- BuSH adsorbed on Ru(0001), with a quarter layer of O in hcp hollows (2×2), coverage 0.99 per nm², intact: r²SCAN+rVV10 net charge of the adsorbed species by Bader partitioning 0.14 e, ΔΦ_ads -1.10 eV
- gas-phase reaction Ta(GeH3)Cl4 → TaCl4 + GeH3: ωB97M-V//PBE0-D3(BJ) (remark: not checked against measurements) BDE_298 160.0 kJ/mol, reaction Gibbs energy, Δ_rG, at T = 298 K and p = 1 bar 115 kJ/mol, reaction Gibbs energy, Δ_rG, at T = 500 K and p = 1 bar 84 kJ/mol, reaction Gibbs energy, Δ_rG, at T = 700 K and p = 1 bar 54 kJ/mol
- gas-phase dissociative electron attachment e⁻ + Al(acac) → Al + acac⁻, acac: acetylacetonato: r²SCAN-D4//ωB97X-D3(BJ) (remark: not checked against measurements) thermochemical reaction threshold ΔE(0 K) 2.37 eV
- gas-phase reaction GeMe(OH)3 → Ge(OH)3 + Me: PBE0-D3(BJ) d(Ge-C) to the leaving ligand in the reactant 1.913 angstrom, total bond order to the leaving ligand (Wiberg-Mayer analysis) 0.88, relaxed force constant of the breaking bond 288 N/m, net Bader charge on the leaving group in the reactant -0.31 e, electronic bond dissociation energy without fragment relaxation 387 kJ/mol
- clean Mo(110), Hf atom (bonded to 10 C and 2 Cl, and to 2 Mo of the surface) of intact adsorbed HfCp2Cl2, θ = 0.89 nm⁻²: RPBE ΔSCF on r²SCAN+rVV10 geometries (remark: not checked against measurements; at best metastable, as a reacted form is lower; less sure for a transition metal in a compound) core-level Hf 4f7/2 binding-energy shift (relative to Hf bonded to 2 Cl and 10 C in gaseous HfCp2Cl2, after adding the adsorbate-free surface's work function) -1.32 eV
- one N atom replacing one O atom in amorphous In-Ga-Zn oxide (In:Ga:Zn atomic ratio 1:1:4), at the oxygen site bound to zinc at 1.90 and 1.91 Å and to indium at 2.07 Å before defect formation: HSE06 (relaxed in HSE06) (remark: a learned potential made the glass; not checked against measurements, and a related check on crystals missed; one site in one model; may include the glass's own relaxation; includes a lasting rearrangement of the glass) effective electron–electron correlation energy U 0.49 eV
- cassiterite (SnO₂), Zn at the Sn position, charge-state-specific ground-state geometry: HSE06 hybrid DFT (remark: not checked against measurements) relaxation volume in charge state -1 with the Fermi level at the valence band maximum 3.1 Å3, relaxation volume of the defect with charge -1, electron chemical potential at the CBM -5.8 Å3
- Al1 Ni1 (Pm3̄m), N at an interstitial site, another low-lying interstitial site, nitrogen adjacent to 2 aluminum and 4 nickel atoms, 1.43 Å from the nearest aluminum position in the perfect crystal: r2SCAN meta-GGA d_min(N-Al) 1.78 angstrom, d_min(N-Ni) 2.01 angstrom
- amorphous In-Ga-O with In:Ga = 1:1, In atom (bonded to 6 O at 2.13 to 2.58 Å), non-defective cell, melt-quench realization 3: r2SCAN meta-GGA (remark: such values missed their lab check, which had only other elements; a learned potential made the glass) ¹¹⁵In C_Q 252 MHz, EFG asymmetry parameter η 0.22
- the reaction CCHCHCCHO* + O* → CCHCHCCO* + OH* on Rh(211): harmonic transition-state theory on r²SCAN+rVV10//rev-vdW-DF2 (remark: the same calculation in rev-vdW-DF2 missed its lab check on barriers; the slab's lower magnetic state isn't used) log10 of the site-normalized forward rate constant in s⁻¹ at unit coverages, 200 °C -1.8, log10 of the site-normalized forward rate constant in s⁻¹ at unit coverages, 300 °C 0.9, log10 of the site-normalized forward rate constant in s⁻¹ at unit coverages, 400 °C 2.7, log10(k_rev/s⁻¹) at 300 °C, per site at unit coverages -1.8
- gas-phase ion-pair formation e⁻ + Ru(C2Me2)(CO)3 → Ru(C2Me2)(CO)2⁻ + CO⁺ + e⁻, C2Me2: 2-butyne: ωB97M-V//ωB97X-D3(BJ) (remark: not checked against measurements) thermochemical reaction threshold ΔE(0 K) 14.27 eV
- 4H-SiC, pair made of B at the Si position and F at the C position, 4H host, defect with charge +2 and Cs point-group symmetry: PBEsol at r²SCAN's lattice ⟨d(B–C)⟩ over 3 C neighbors of the defect B 1.627 angstrom, ⟨d(F–Si)⟩ over 2 Si neighbors of the defect F 1.972 angstrom
- electron-induced dipolar dissociation of gaseous HfCl₂(OH) into Cl⁻ and HfCl(OH)⁺: ωB97M-V//ωB97X-D3(BJ) (remark: not checked against measurements) thermochemical reaction threshold ΔE(0 K) 8.63 eV
- interstitial H in amorphous In-Ga-Zn oxide (In:Ga:Zn = 1:2:1), 171-atom sample no. 7, Fermi level at the conduction band minimum, against ½H2: r2SCAN meta-GGA (remark: a learned potential made the glass; the activation energy is too high, to judge by measurements) E_f + E_m (lowest formation energy, long-range migration barrier), q = +1 0.38 eV
- a-Al₂O₃ (7.2 OH/nm²), reaction HfCl4 → HfCl3* + Cl*, 1.11 nm² periodic slab model: r²SCAN+rVV10 (remark: one patch of a glass that a learned potential made; other bonds change too; the slab has a lower form) Bader charge of the reacting O atom at the transition state -1.51 e, Bader charge of the reacting Al atom at the transition state 2.58 e, Bader charge of the reacting Hf atom at the transition state 2.60 e, Bader charge of the reacting Cl atom at the transition state -0.83 e
- bixbyite In₂O₃, pair made of F at an interstitial site and F at an interstitial site, charge -1, spin 1/2, about C1 symmetry, nucleus: In with 1 F at 2.16 Å and 6 O at 2.16 to 2.26 Å, 2.16 Å from the atom with the most spin: HSE06 hybrid DFT (remark: the isotropic part lacks core polarization) isotropic hyperfine coupling constant a_iso for ¹¹⁵In -70.1 MHz, b(¹¹⁵In) (A∥ = a + 2b) -1.56 MHz